Calculated properties

atomic C on the N-terminated ε-TaN(10-11) surface (most favorable site, 1.2 C atoms nm⁻²) was studied in rev-vdW-DF2, where its height h of C above the top atoms of the bare surface equals 0.36 angstrom, its shortest C–Ta distance equals 2.07 angstrom, its shortest C–N distance equals 2.39 angstrom and its C Bader charge equals -1.31 e.